- cubic Cu7W (Fm-3m): HSE12s calculated band gap 0.00 eV
- alpha-SrSiO3 (C2/c): PBE0 calculated band gap 7.14 eV
- orthorhombic HgAs2 (Pna2_1): DFT-PBEsol calculated band gap 0.33 eV
- monoclinic La2SSe2 (C2/m): CAM-B3LYP calculated band gap 5.47 eV
- trigonal Ge3S2Te4 (P3m1): DFT-HSE06 calculated band gap 0.00 eV
- hexagonal MoW4TaN6 (P-6m2), +1.5% biaxial strain in the (11-20) plane: DFT-r2SCAN calculated band gap 0.00 eV
- hexagonal Ga2Rh3Ca (P6/mmm): DFT-r2SCAN calculated band gap 0.00 eV
- orthorhombic CdZnRh8Mg6 (Cmmm): DFT-r2SCAN calculated band gap 0.00 eV
- ThOF2 (Pmmn): DD-r2SCANH calculated band gap 7.63 eV
- TiRu5CoAl5 (I-4m2): DFT-HSE06 calculated band gap 0.00 eV
- tetragonal AlCuCoRu (P4mm), +4.5% shear strain between [001] and [110]: rMS-RPBEl calculated band gap 0.00 eV
- monoclinic WSnO5 (C2), +3% uniaxial strain along [010], other dimensions held: DFT-HSE06 calculated band gap 3.89 eV
- monoclinic TiCuTlSe3 (P2_1/m), on the lattice of TlCuTiTe3: DFT-HSE06 calculated band gap 1.11 eV
- rhombohedral PbCdCl6 (R-3): DFT-HSE06 calculated band gap 2.20 eV
- rhombohedral AuSr2O2I (R-3m): GW (G0W0@r2SCAN) calculated band gap 3.86 eV
- rhombohedral GaAl (R-3m), -1% biaxial strain in the (0001) plane: DFT-HSE06 calculated band gap 0.00 eV
- rhombohedral B4P3As (R3m): DFT-PBEsol calculated band gap 0.95 eV
- tetragonal Zn3Pt12Cr (P4/mmm), -1.5% biaxial strain in the (001) plane, other dimensions held: DFT-HSE06 calculated band gap 0.00 eV
- rhombohedral Sn2Rb2O3 (R-3m), +3.6% shear strain between [1-100] and [0001]: PBE0@PBE calculated band gap 2.31 eV
- Rb2K2AgAuAs2 (Pm): DFT-HSE06 calculated band gap 1.73 eV
- orthorhombic AlLuC (Cmcm): DFT-HSE06 calculated band gap 0.00 eV
- tetragonal ScAsSb (P4/nmm): HSE12s+SOC calculated band gap 0.00 eV
- VNiSi (Pnma): PBEsol+SOC calculated band gap 0.00 eV
- tetragonal ZnNi2Hf (P4/mmm): DFT-HSE06 calculated band gap 0.00 eV
- trigonal Bi2TiHf3As2 (P-3m1), P-3m1 order with 0% unlike pairs: DFT-r2SCAN calculated band gap 0.00 eV
- Ti2Ir2Co2MgGa (P-4m2): PBEsol+DMFT calculated band gap 0.00 eV
- monoclinic Co3Ru7Mo2 (Pm), +6.75% shear strain between [100] and [010]: DFT-PBEsol calculated band gap 0.00 eV
- triclinic C12H8Br2AuN4 (P-1), at 7.5 GPa: r2SCAN+D4 calculated band gap 0.00 eV
- orthorhombic Hg3PbSeTe3 (Pmm2), on the lattice of PbCd3SeTe3: DFT-HSE06 calculated band gap 1.03 eV
- orthorhombic TiCu2SrS4 (I222), at 3 GPa: DFT-HSE06 calculated band gap 0.97 eV
- orthorhombic AlIn7As8 (Amm2): vdW-DF3-opt1 calculated band gap 0.00 eV
- Mo3IrPtAl3 (R3): DFT-r2SCAN calculated band gap 0.00 eV